Computed values

Calculations on a free-standing (100) film of 6 cation layers cut from polar orthorhombic (Pca21) HfO2 (polar axis c, 1×2 cell, bare, doped with 1 Ta for Hf and 1 N for O per 51 Å² cell, dopants in the outermost cation layer) with LDA on r2SCAN+rVV10 geometries (remark: the same calculation in r2SCAN+rVV10 missed its lab check; the doped film is only metastable with the dopants in the middle) yield a Ta segregation energy relative to the central layer of the film, negative for favorable segregation of -0.761 eV per Ta. With LDA on r2SCAN+rVV10 geometries, we obtain for an m-Hf0.5Zr0.5O2 (001) slab in vacuum (P21/c, 6 cation layers) (Hf and Zr in alternate planes, 2×1 cell, bare, doped with 1 Ta for Hf and 1 N for O per 53 Å² cell, dopants in the second cation layer at the face with the lower vacuum level before doping) (remark: the same calculation in r2SCAN+rVV10 missed its lab check) a Ta segregation energy relative to the central layer of the film, negative for favorable segregation of -0.068 eV per Ta.